DFT results

Y₂GeSiO₇ (space group Cm), (010) biaxial strain, ε = +0.5% / PBE (remark: doubtful) / hole mass (harmonic mean over directions): 2.977 m_e